Computed values

When NiSi2 (Fm-3m) is measured, the work function is 5.03 eV. rev-vdW-DF2 predicts that the (111) facet of cubic NiSi<sub>2</sub> (Fm-3m) (6.2 Å thick) has a WF of 4.75 eV.